- GeSnO3 (space group Amm2): DFT-PBE (remark: doubtful) computed band gap Eg 1.00 eV
- NbZn3 (space group Pm-3m, cubic), on the lattice of MnZn3: DFT-PBE computed band gap Eg 0.00 eV
- GeSi7 (space group Cm), started as P1: GW (G0W0 from PBEsol) computed band gap Eg 0.99 eV
- PdNi (space group P4/nmm, tetragonal): DFT-PBEsol computed band gap Eg 0.00 eV